DFT results

compound  symmetry  case  functional  result
Zr4Ru  I4/m  (101) surface, 12.1 Å film  r2SCAN meta-GGA  surface energy 2.00 J/m²
Cr2AlB2  Cmmm  (100) surface, 7.3 Å film  MACE-MPA-0 (machine-learned potential)  surface energy 2.98 J/m²
Cd₃Mg₂S₃Se₂(100) surface  Imm2  4.2 Å thick film  HSE06 hybrid DFT  computed smallest direct gap 3.115 eV
SnAg₂SeTe₂  Cmc2₁  -  DFT (PBEsol)  volume 30.5 Å³ per atom